Simulation summary

- Zr₂Sc₈CdMg (I4/mmm, tetragonal): PET-MAD-S 1.6 (machine-learned potential) E_f -0.02 eV per atom
- BeCd3S2Te2 (R3m): optB86b-vdW (remark: doubtful: it includes the strain energy of another functional's geometry) E_f -0.53 eV per atom
- Ni₄Nb₄SiGe₃ (I4mm, tetragonal): MACE-MPA-0 (machine-learned potential) E_f -0.54 eV per atom
- GaIn₃ScN₅ (R3m, rhombohedral): r²SCAN+rVV10 E_f -0.56 eV per atom
- SnGe₂C (R3m, rhombohedral): DFT (PBEsol) E_f 0.48 eV per atom
- InSc₆YN₈ (Cmmm, orthorhombic): DFT (r2SCAN) E_f -1.84 eV per atom
- PdCuAu₆Sc₄ (I4mm, tetragonal): SCAN (remark: doubtful: it includes the strain energy of another functional's geometry) E_f -0.95 eV per atom
- calcium indium sulfide (Cccm, orthorhombic): r²SCAN+D3(BJ)-ATM E_f -1.29 eV per atom
- PbSnTl₂Se₃ (Cm, monoclinic): DFT-LDA E_f -0.37 eV per atom
- GaAgCs₂Cl₆ (Fm3̄m, cubic): BEEF-vdW E_f -1.51 eV per atom
- VZnGe (P4/nmm, tetragonal): r²SCAN+D3(BJ)-ATM E_f -0.17 eV per atom
- Al₂TeSBr₂ (P1̄, triclinic): r²SCAN+D4 E_f -1.16 eV per atom
- Ba2CaRuS6 (I4/m): DFT (r2SCAN) E_f -1.42 eV per atom
- CuIrSr₂C (P4/mmm, tetragonal): MS0 (remark: doubtful: it includes the strain energy of another functional's geometry) E_f 0.01 eV per atom
- ZrHfSi (P4/nmm, tetragonal): PET-OMat-S (machine-learned potential) E_f -0.59 eV per atom
- GaAlIn₂Se₄ (P1, triclinic): SevenNet-0 (machine-learned potential) E_f -0.60 eV per atom
- Hg₂AgBS₄ (Pmn2₁, orthorhombic): DFT-LDA (remark: doubtful: it includes the strain energy of another functional's geometry) E_f -0.29 eV per atom
- LaBa (Cmmm, orthorhombic): WC E_f 0.16 eV per atom
- LaCa (P4/nmm, tetragonal): hybrid DFT (HSE06) (remark: doubtful: it includes the strain energy of another functional's geometry) E_f 0.05 eV per atom
- cubic YOH (F4̄3m, cubic): SevenNet-0 (machine-learned potential) E_f -2.28 eV per atom
- Ir₃Fe (P6₃/mmc, hexagonal): hybrid DFT (HSE06) (remark: not the ground state) E_f -0.12 eV per atom
- Li2SrSiO4 (I-42m): hybrid DFT (HSE06) E_f -2.76 eV per atom
- Ni₂Cu₂AsP (P4mm, tetragonal): PET-OMat-S (machine-learned potential) E_f -0.18 eV per atom
- Ni₂YMg₂ (I4/mmm, tetragonal): DFT (PBEsol) E_f -0.18 eV per atom
- HgCd₄O₅ (I4/m, tetragonal): OFR2 (remark: doubtful: it includes the strain energy of another functional's geometry) E_f -0.97 eV per atom
- GaInZrHf (P4mm, tetragonal): AM05+SOC (remark: doubtful: it includes the strain energy of another functional's geometry) E_f -0.43 eV per atom
- scandium orthovanadate (Cmcm, orthorhombic): DFT (PBEsol) E_f -2.94 eV per atom
- TiLaNO₂ (I2₁2₁2₁, orthorhombic): DFT (r2SCAN) E_f -3.00 eV per atom
- SrAu4ZnIn (I-4m2): DFT (r2SCAN) E_f -0.49 eV per atom
- LaZrPO6 (P312): DFT-LDA E_f -3.26 eV per atom
- Au₂MgSiSe₄ (Pmn2₁, orthorhombic): r²SCAN+rVV10+SOC E_f -0.46 eV per atom
- Mo10AlSn (C2/m): PET-MAD-S 1.6 (machine-learned potential) E_f 0.06 eV per atom